Simulation summary

near-interfacial V_O in an amorphous Al₂O₃/SiO₂ bilayer, both layers amorphous, 5.2 Å into the amorphous Al2O3 from interface 1 | TASK (remark: one site in one model; a metastable level in HSE06; the same calculation in HSE06 missed its lab check) | E_t − E_v (-1/-2), a-Al₂O₃ 4.41 eV